First-principles data

crystal, functional, remark, result
single Pt atom on freestanding 1H-MoSe2 monolayer with one Se vacancy in the top Se layer, rev-vdW-DF2 on r²SCAN+rVV10 geometries, not checked against measurements, top-to-bottom penetration barrier (Eb) from the as-landed adsorbed state 4.33 eV; bottom-to-top penetration barrier (Eb) from the as-landed adsorbed state 1.38 eV
Co on free-standing 1L h-BN with a V_B under +2% biaxial strain (tensile), rev-vdW-DF2 on r²SCAN+rVV10 geometries, not checked against measurements; leaving the opening costs more, trans-sheet penetration energy barrier measured from the as-landed position 0.55 eV
"one Al atom on free-standing pristine monolayer 1H-WSe2, at 2% biaxial tension", rev-vdW-DF2 on r²SCAN+rVV10 geometries, not checked against measurements; the saddle is unconfirmed, trans-sheet penetration energy barrier measured from the as-landed position 1.87 eV
one Ti atom on free-standing pristine monolayer 1H-MoS2, HSE06+rVV10 on r²SCAN+rVV10 geometries, not checked against measurements; assumes that the spin changes freely, trans-sheet penetration energy barrier measured from the as-landed position 1.76 eV
"one Y atom on suspended single-layer 1H-MoS2 with two adjacent S2 double vacancies, each an empty column", RPBE on r²SCAN+rVV10 geometries, not checked against measurements; leaving the opening costs more, trans-sheet penetration energy barrier measured from the as-landed position 3.43 eV
single W adatom on free-standing pristine graphene under 2% biaxial tensile strain, r²SCAN+rVV10, not checked against measurements; assumes that the spin changes freely, trans-sheet penetration energy barrier measured from the as-landed position 4.99 eV
one Ir atom on free-standing graphene with a divacancy, r²SCAN+rVV10, not checked against measurements; leaving the opening costs more, trans-sheet penetration energy barrier measured from the as-landed position 0.74 eV
lone lithium atom on a free-standing one-layer 1H-TaS2 membrane with one vacant S column (two S atoms missing), rev-vdW-DF2, not checked against measurements; assumes that the spin changes freely, trans-sheet penetration energy barrier measured from the as-landed position 2.83 eV
isolated lithium atom on a free-standing hexagonal BN monolayer with a divacancy, RPBE on r²SCAN+rVV10 geometries, not checked against measurements; leaving the opening costs more, trans-sheet penetration energy barrier measured from the as-landed position 0.53 eV
single indium adatom on a suspended pristine graphene membrane, RPBE on r²SCAN+rVV10 geometries, not checked against measurements, trans-sheet penetration energy barrier measured from the as-landed position 11.73 eV
one Bi adatom on free-standing monolayer 1T-PtSe2 with one Pt vacancy, RPBE on r²SCAN+rVV10 geometries, not checked against measurements, top-to-bottom penetration barrier (Eb) from the as-landed adsorbed state 1.21 eV; bottom-to-top penetration barrier (Eb) from the as-landed adsorbed state 2.35 eV
lone nickel atom on a free-standing one-layer 1H-MoTe2 membrane with one vacant Te column (two Te atoms missing), RPBE on r²SCAN+rVV10 geometries, not checked against measurements, trans-sheet penetration energy barrier measured from the as-landed position 0.78 eV
"1T-TiS2 monolayer, free-standing, with adjacent upper-face and lower-face S vacancies at minimum separation and one Ga atom", rev-vdW-DF2 on r²SCAN+rVV10 geometries, not checked against measurements; the empty opening is metastable; assumes that the spin changes freely, trans-sheet penetration energy barrier measured from the as-landed position 1.41 eV
Sn adatom on suspended graphene containing a divacancy (DV), rev-vdW-DF2 on r²SCAN+rVV10 geometries, "not checked against measurements; a trap on the path costs more to leave; the highest hop lies on one face, not in the crossing; leaving the opening costs more", trans-sheet penetration energy barrier measured from the as-landed position 0.42 eV
one Ni atom on free-standing monolayer 1H-WS2 with a vacancy of one W and three of its S neighbours (cut from the upper face), r²SCAN+rVV10, not checked against measurements; assumes that the spin changes freely; leaving the opening costs more, top-to-bottom penetration barrier (Eb) from the as-landed adsorbed state 0.05 eV; bottom-to-top penetration barrier (Eb) from the as-landed adsorbed state 0.08 eV
"one iron atom on a suspended hexagonal BN single layer with a four-atom nanopore centred on a missing N site, its three neighbours also missing", r²SCAN+rVV10, not checked against measurements; leaving the opening costs more, trans-sheet penetration energy barrier measured from the as-landed position 0.06 eV
Cd (single atom) / free-standing pristine 1L 1T-SnS2, r²SCAN+rVV10, not checked against measurements, trans-sheet penetration energy barrier measured from the as-landed position 2.26 eV; penetration barrier through the sheet from the most stable site 3.38 eV
"lone manganese adatom on suspended monolayer graphene with a subnanometre pore of one missing C6 ring, its 6 rim atoms replaced by oxygen", r²SCAN+rVV10, not checked against measurements, trans-sheet penetration energy barrier measured from the as-landed position 1.10 eV
one Cr atom on free-standing graphene with a divacancy whose 4 rim atoms are replaced by O, RPBE on r²SCAN+rVV10 geometries, not checked against measurements; may not be converged; assumes that the spin changes freely; leaving the opening costs more, trans-sheet penetration energy barrier measured from the as-landed position 0.55 eV; penetration barrier through the sheet from the most stable site 1.79 eV
one Ta atom on a substrate-free GaS single layer with an isolated S vacancy in the uppermost S plane, HSE06+rVV10 on r²SCAN+rVV10 geometries, "not checked against measurements; the top is a crossing of two electronic states; a trap on the path costs more to leave; from below, a trap on the path costs more to leave; assumes that the spin changes freely", top-to-bottom penetration barrier (Eb) from the as-landed adsorbed state 2.55 eV; bottom-to-top penetration barrier (Eb) from the as-landed adsorbed state 0.00 eV
"1T-ZrS2 monolayer, free-standing, with adjacent upper-face and lower-face S vacancies at minimum separation and one Ti atom", rev-vdW-DF2 on r²SCAN+rVV10 geometries, not checked against measurements; the empty opening is metastable, trans-sheet penetration energy barrier measured from the as-landed position 1.62 eV; penetration barrier through the sheet from the most stable site 1.66 eV
Ca (single atom) / free-standing pristine 1L 1T-PtSe2, HSE06+rVV10 on r²SCAN+rVV10 geometries, not checked against measurements; may not be converged, trans-sheet penetration energy barrier measured from the as-landed position 2.81 eV
Sc adatom on free-standing graphene with a divacancy having 4 edge C atoms substituted by N, RPBE on r²SCAN+rVV10 geometries, not checked against measurements; leaving the opening costs more, trans-sheet penetration energy barrier measured from the as-landed position 1.11 eV
single Au atom on freestanding 1H-MoTe2 monolayer with one Te vacancy in the top Te layer, rev-vdW-DF2 on r²SCAN+rVV10 geometries, "not checked against measurements; from below, a trap on the path costs more to leave", top-to-bottom penetration barrier (Eb) from the as-landed adsorbed state 3.74 eV; bottom-to-top penetration barrier (Eb) from the as-landed adsorbed state 1.48 eV
single Mn atom on free-standing monolayer 1H-WSe2 with a single W vacancy, RPBE on r²SCAN+rVV10 geometries, not checked against measurements; leaving the opening costs more; this method shows no barrier at that structure, top-to-bottom penetration barrier (Eb) from the as-landed adsorbed state -0.13 eV; bottom-to-top penetration barrier (Eb) from the as-landed adsorbed state -0.12 eV
single Ta atom on freestanding 1T-TiS2 monolayer with one S vacancy in the top S layer, r²SCAN+rVV10, "not checked against measurements; the atom pulls one of the sheet's from its place; a trap on the path costs more to leave; from below, a trap on the path costs more to leave; assumes that the spin changes freely", top-to-bottom penetration barrier (Eb) from the as-landed adsorbed state 1.30 eV; bottom-to-top penetration barrier (Eb) from the as-landed adsorbed state 1.01 eV
one Na atom on defect-free freestanding single-layer GaS, r²SCAN+rVV10, not checked against measurements, trans-sheet penetration energy barrier measured from the as-landed position 2.29 eV
single Ta atom on freestanding 1H-MoS2 monolayer with one S vacancy in the top S layer, rev-vdW-DF2 on r²SCAN+rVV10 geometries, "not checked against measurements; from below, a trap on the path costs more to leave", top-to-bottom penetration barrier (Eb) from the as-landed adsorbed state 3.44 eV; bottom-to-top penetration barrier (Eb) from the as-landed adsorbed state 1.83 eV
"one gallium atom on a suspended hexagonal BN single layer with a four-atom nanopore centred on a missing B site, its three neighbours also missing", HSE06+rVV10 on r²SCAN+rVV10 geometries, not checked against measurements; the top is a crossing of two electronic states, trans-sheet penetration energy barrier measured from the as-landed position 2.57 eV
"1T-HfSe2 monolayer, free-standing, with adjacent upper-face and lower-face Se vacancies at minimum separation and one In atom", rev-vdW-DF2 on r²SCAN+rVV10 geometries, not checked against measurements; may not be converged; the empty opening is metastable, trans-sheet penetration energy barrier measured from the as-landed position 0.83 eV
"lone Ni atom on unsupported monolayer 1H-MoS2 with one S vacancy on the upper face, under 2% in-plane biaxial tension", RPBE on r²SCAN+rVV10 geometries, not checked against measurements, top-to-bottom penetration barrier (Eb) from the as-landed adsorbed state 3.43 eV; bottom-to-top penetration barrier (Eb) from the as-landed adsorbed state 2.47 eV
Nb adatom on free-standing graphene with a divacancy having 4 edge C atoms substituted by O, HSE06+rVV10 on r²SCAN+rVV10 geometries, not checked against measurements; a trap on the path costs more to leave; leaving the opening costs more, trans-sheet penetration energy barrier measured from the as-landed position 0.33 eV